Simulation summary

Ti(0001) with adsorbed MoF6 and no other surface species or termination layer, not dissociated, surface concentration 0.84E14 cm-2 / r2SCAN+rVV10 (remark: the slab's magnetism is unchecked; the slab's magnetism is probably much exaggerated; at best metastable, as a reacted form is lower in r2SCAN+rVV10; a bond of the surface opens) / adsorbate-induced work-function shift, Δφ 0.91 eV / modulus of the adsorbate's Hirshfeld-projected spin magnetic moment 3.19 Bohr magnetons